Computed values

When AlGa6As7 in R3m is calculated with GFN1-xTB (tight binding), the atomic volume is 23.7 Å^3/atom.
We ran SevenNet-l3i5 (machine-learned potential) on MgCdS2 in R-3m (-0.8% uniaxial strain along [11-20]) and found that its atomic volume is 19.4 Å^3/atom.